Calculated properties

1. tetragonal germanium dioxide, vacancy on the Ge sublattice, charge 0, spin 1, about Cs symmetry, nucleus: O with 3 Ge at 1.83 to 1.90 Å, 4.49 Å from the atom with the most spin, mean of 2 alike: r2SCAN on HSE06 geometries (remark: a lower, rearranged state exists; the state is in doubt; the ground state is unsure) C_Q(¹⁷O) 7.36 MHz, N↑ − N↓ in the atom's Voronoi cell 0.011 electrons